DFT results

the aqueous oxidation of the Ge-Ge bond of GeHF2-GeH3 (a cluster model of germanium) by H2O2, 3 further explicit waters, etchant at 1 mol/L, multistep oxidation by ωB97M-V/SMD//B3LYP-D4 (remark: this method missed its lab check; ωB97M-V's barriers for Ge and SiGe are far above those from measured etch rates) -> Gibbs energy barrier at 25 °C (largest rise from the reactants or any minimum reached first) 117.9 kJ/mol, log10 of the Eyring rate per bond in s⁻¹ (25 °C, 1 mol/L of etchant) -7.9, log10 of the second-order Eyring rate constant per bond in L mol⁻¹ s⁻¹ (25 °C, dilute limit) -7.9
the aqueous cleavage of the Si-O bond of Si(OH)3-OSi(OH)3 (a cluster model of SiO2) by OH⁻, no further explicit waters, etchant at 1 mol/L, associative path by LC-ωPBE-D3(BJ)/SMD//B3LYP-D4 (remark: this method missed its lab check; with so few waters the separated reactants lie too high, so the etchant seems too reactive) -> Gibbs energy barrier at 25 °C (largest rise from the reactants or any minimum reached first) 37.1 kJ/mol, log10 of the Eyring rate per bond in s⁻¹ (25 °C, 1 mol/L of etchant) 6.3
H3PO4-induced splitting of In(OH)2(H2O)-OIn(OH)2(H2O) (In2O3 model cluster) at its In–O bond under aqueous conditions, with 3 extra explicit water molecules and 1 M etchant, route where the new group first attaches to the metal by LC-ωPBE-D3(BJ)/SMD//B3LYP-D4 (remark: this method missed its lab check; the metal has fewer neighbors than in many solids, so may react far more easily than its film; the metal may hold too few waters; ωB97M-V's barriers on metals are below measured ones; forms with a further bridge, which can be much lower, were left out) -> Gibbs energy barrier at 25 °C (largest rise from the reactants or any minimum reached first) 31.0 kJ/mol, log10 of the Eyring rate per bond in s⁻¹ (25 °C, 1 mol/L of etchant) 7.4
Ge-H scission by F⁻(aq) (SiGe model cluster: Ge(SiH3)2(OH)-H), 3 additional explicit water molecules, 1 M etchant, associative mechanism by LC-ωPBE-D3(BJ)/SMD//B3LYP-D4 (remark: this method missed its lab check; ωB97M-V's barriers for Ge and SiGe are far above those from measured etch rates) -> Gibbs energy barrier at 25 °C (largest rise from the reactants or any minimum reached first) 153.4 kJ/mol, log10 of the Eyring rate per bond in s⁻¹ (25 °C, 1 mol/L of etchant) -14.1
breaking of the Si-Ge bond in a cluster model of SiGe, Si(SiH3)2(OH)-GeH3, on reaction with OH⁻ in the aqueous phase, explicit solvation by 3 extra waters, 1 molar etchant, direct channel, not via an adduct by ωB97M-V/C-PCM//B3LYP-D4 (remark: this method missed its lab check; ωB97M-V's barriers for Ge and SiGe are far above those from measured etch rates) -> Gibbs energy barrier at 25 °C (largest rise from the reactants or any minimum reached first) 52.3 kJ/mol, log10 of the Eyring rate per bond in s⁻¹ (25 °C, 1 mol/L of etchant) 3.6
aqueous cleavage of the Si-H bond of SiH(SiH3)2-H (a cluster model of silicon) by two HF, 3 extra explicit H2O, [preassociated etchant] = 1 M, associative mechanism by LC-ωPBE-D3(BJ)/SMD//B3LYP-D4 (remark: this method missed its lab check) -> Gibbs energy barrier at 25 °C (largest rise from the reactants or any minimum reached first) 94.7 kJ/mol, log10 of the Eyring rate per bond in s⁻¹ (25 °C, 1 mol/L of preassociated etchant) -3.8
the aqueous cleavage of the Si-Si bond of Si(SiH3)2(OH)-SiH3 (a cluster model of silicon) by water, 1 further explicit water, in pure water, direct path with no adduct by DLPNO-CCSD(T)/CBS//B3LYP-D4 plus ωB97M-V/SMD solvation (remark: this method missed its lab check) -> Gibbs energy barrier at 25 °C (largest rise from the reactants or any minimum reached first) 145.7 kJ/mol, log10 of the Eyring rate per bond in s⁻¹ (25 °C, in pure water) -12.7
the aqueous cleavage of the W-O bond of WO2(OH)-OWO2OH (a cluster model of WO3) by H2SO4, 3 further explicit waters, etchant at 1 mol/L, its parts already together, an alternative to the lowest path found, a path on which the metal first binds the new group by ωB97M-V/SMD//B3LYP-D4 (remark: this method missed its lab check; rough, as a constrained structure stands in for a saddle; the metal has fewer neighbors than in many solids, so may react far more easily than its film; the metal may hold too few waters; ωB97M-V's barriers on metals are below measured ones; forms with a further bridge, which can be much lower, were left out) -> Gibbs energy barrier at 25 °C (largest rise from the reactants or any minimum reached first) 57.9 kJ/mol
Si–O bond-breaking step in the wet etching of SiO2 (modeled by the Si(OH)3-OSiH3 cluster) by aqueous HO2⁻ with retention of the etchant's O–O bond, 3 additional explicit water molecules, 1 M etchant, associative mechanism by PBE0-D3(BJ)/SMD//B3LYP-D4 (remark: this method missed its lab check) -> Gibbs energy barrier at 25 °C (largest rise from the reactants or any minimum reached first) 69.5 kJ/mol, log10 of the Eyring rate per bond in s⁻¹ (25 °C, 1 mol/L of etchant) 0.6
aqueous-phase attack of the HF2⁻ ion that cleaves the Si–N bond of Si(OH)3-N(SiH3)2 (a cluster representing silicon nitride), 3 additional explicit water molecules, 1 M etchant, associative mechanism by ωB97M-V/SMD//B3LYP-D4 (remark: this method missed its lab check; ωB97M-V's Si-N barriers are far below those from measured etch rates) -> Gibbs energy barrier at 25 °C (largest rise from the reactants or any minimum reached first) 66.1 kJ/mol, log10 of the Eyring rate per bond in s⁻¹ (25 °C, 1 mol/L of etchant) 1.2, log10 of the second-order Eyring rate constant per bond in L mol⁻¹ s⁻¹ (25 °C, dilute limit) 1.2
the aqueous cleavage of the Y-O bond of YCl2(H2O)-OY(OH)2(H2O) (a cluster model of Y2O3) by F⁻, 3 further explicit waters, etchant at 1 mol/L, a path on which the metal first binds the new group by LC-ωPBE-D3(BJ)/SMD//B3LYP-D4 (remark: this method missed its lab check; the metal has fewer neighbors than in many solids, so may react far more easily than its film; the metal may hold too few waters; ωB97M-V's barriers on metals are below measured ones; forms with a further bridge, which can be much lower, were left out) -> Gibbs energy barrier at 25 °C (largest rise from the reactants or any minimum reached first) 47.0 kJ/mol, log10 of the Eyring rate per bond in s⁻¹ (25 °C, 1 mol/L of etchant) 4.6
reaction in which peracetic acid oxidizes the Si–Ge bond of the SiGe model cluster SiH2(OH)–Ge(SiH3)3 in water, 3 additional explicit water molecules, 1 M etchant, single-step oxidation, alternative to the lowest pathway found by r²SCAN-D4/SMD//B3LYP-D4 (remark: this method missed its lab check; ωB97M-V's barriers for Ge and SiGe are far above those from measured etch rates) -> Gibbs energy barrier at 25 °C (largest rise from the reactants or any minimum reached first) 60.2 kJ/mol
wet-etch step in which HF and H3O⁺ in water jointly break the Si-O bond of the SiO2 cluster model Si(OH)3-OSi(OH)F2, 3 extra explicit H2O, [preassociated etchant] = 1 M, associative mechanism by r²SCAN-D4/SMD//B3LYP-D4 (remark: this method missed its lab check) -> Gibbs energy barrier at 25 °C (largest rise from the reactants or any minimum reached first) 53.0 kJ/mol, log10 of the Eyring rate per bond in s⁻¹ (25 °C, 1 mol/L of preassociated etchant) 3.5
Si-H cleavage by OH⁻(aq) in SiH(SiH3)2-H (cluster model for Si), no further explicit waters, etchant at 1 mol/L, associative path by r²SCAN-D4/SMD//B3LYP-D4 (remark: this method missed its lab check; with so few waters the separated reactants lie too high, so the etchant seems too reactive) -> Gibbs energy barrier at 25 °C (largest rise from the reactants or any minimum reached first) 37.7 kJ/mol, log10 of the Eyring rate per bond in s⁻¹ (25 °C, 1 mol/L of etchant) 6.2
splitting of the silicon model compound Si(SiH3)F2-SiH3 at the Si-Si bond by the OH⁻ anion in water, plus 3 explicit H2O, etchant conc. 1 M, proceeding associatively on a path other than the lowest found by DLPNO-CCSD(T)/CBS//B3LYP-D4 plus ωB97M-V/SMD solvation (remark: this method missed its lab check) -> Gibbs energy barrier at 25 °C (largest rise from the reactants or any minimum reached first) 40.7 kJ/mol
rupture of the Ge–Cl bond on acid (H3O⁺) hydrolysis of Ge(OH)3-Cl in water, 3 additional explicit water molecules, 1 M etchant, associative mechanism by LC-ωPBE-D3(BJ)/SMD//B3LYP-D4 (remark: this method missed its lab check; probably too high, as the hydronium must stay beside the bond) -> Gibbs energy barrier at 25 °C (largest rise from the reactants or any minimum reached first) 82.7 kJ/mol, log10 of the Eyring rate per bond in s⁻¹ (25 °C, 1 mol/L of etchant) -1.7
the aqueous cleavage of the Sb-O bond of Sb(OH)2-OSb(OH)2 (a cluster model of the native oxide of a III-V compound of Sb) by acid hydrolysis with H3O⁺, 3 further explicit waters, etchant at 1 mol/L, an alternative to the lowest path found, associative path by ωB97M-V/C-PCM//B3LYP-D4 (remark: this method missed its lab check; rough, as a constrained structure stands in for a saddle; probably too high, as the hydronium must stay beside the bond) -> Gibbs energy barrier at 25 °C (largest rise from the reactants or any minimum reached first) 41.6 kJ/mol
aqueous reaction Si(NHSiH3)(NH2)2-NHSiH3 + F⁻ (Si–N cleavage, SiN_x cluster model), 3 additional explicit water molecules, 1 M etchant, associative mechanism by ωB97M-V/SMD//B3LYP-D4 (remark: this method missed its lab check; ωB97M-V's Si-N barriers are far below those from measured etch rates) -> Gibbs energy barrier at 25 °C (largest rise from the reactants or any minimum reached first) 79.9 kJ/mol, log10 of the Eyring rate per bond in s⁻¹ (25 °C, 1 mol/L of etchant) -1.2, log10 of the second-order Eyring rate constant per bond in L mol⁻¹ s⁻¹ (25 °C, dilute limit) -1.2
Si–O bond scission in Si(OSiH3)3-OSiH3, a molecular model of SiO2, via acidic hydrolysis with H3O⁺ in water, plus 3 explicit H2O, etchant conc. 1 M, proceeding associatively on a path other than the lowest found by r²SCAN-D4/SMD//B3LYP-D4 (remark: this method missed its lab check; probably too high, as the hydronium must stay beside the bond) -> Gibbs energy barrier at 25 °C (largest rise from the reactants or any minimum reached first) 96.5 kJ/mol
aqueous cleavage of the B-O bond of B(OH)2-OSi(OH)3 (a cluster model of borosilicate glass) by water (helped by F⁻), 3 additional explicit water molecules, 1 M etchant, associative mechanism by ωB97M-V/C-PCM//B3LYP-D4 (remark: this method missed its lab check) -> Gibbs energy barrier at 25 °C (largest rise from the reactants or any minimum reached first) 43.0 kJ/mol, log10 of the Eyring rate per bond in s⁻¹ (25 °C, 1 mol/L of etchant) 5.3
Si-H scission by HF2⁻ (aq., SiH(GeH3)2-H cluster for SiGe), 3 additional explicit water molecules, 1 M etchant, associative mechanism by PBE0-D3(BJ)/SMD//B3LYP-D4 (remark: this method missed its lab check) -> Gibbs energy barrier at 25 °C (largest rise from the reactants or any minimum reached first) 80.0 kJ/mol, log10 of the Eyring rate per bond in s⁻¹ (25 °C, 1 mol/L of etchant) -1.2
reaction in which peracetic acid oxidizes the Ge–Sn bond of the GeSn model cluster GeF3–SnH3 in water, 1 M etchant, +3 explicit H2O, multi-step oxidation by ωB97M-V/C-PCM//B3LYP-D4 (remark: this method missed its lab check) -> Gibbs energy barrier at 25 °C (largest rise from the reactants or any minimum reached first, even off the path) 72.3 kJ/mol, log10 of the Eyring rate per bond in s⁻¹ (25 °C, 1 mol/L of etchant) 0.1
aqueous cleavage of the Si-O bond of Si(OSi(OH)3)2(OH)-OSi(OH)3 (a cluster model of SiO2) by water, microsolvated by 3 additional waters, in pure water, associative channel by PBE0-D3(BJ)/SMD//B3LYP-D4 (remark: this method missed its lab check) -> Gibbs energy barrier at 25 °C (largest rise from the reactants or any minimum reached first) 88.4 kJ/mol, log10 of the Eyring rate per bond in s⁻¹ (25 °C, in pure water) -2.7
the aqueous cleavage of the Ga-P bond of GaCl2(H2O)-PH2 (a cluster model of GaP) by water, 3 further explicit waters, in pure water, hydrolysis by ωB97M-V/C-PCM//B3LYP-D4 (remark: this method missed its lab check; the metal has fewer neighbors than in many solids, so may react far more easily than its film; the metal may hold too few waters; ωB97M-V's barriers on metals are below measured ones) -> Gibbs energy barrier at 25 °C (largest rise from the reactants or any minimum reached first) 61.8 kJ/mol, log10 of the Eyring rate per bond in s⁻¹ (25 °C, in pure water) 2.0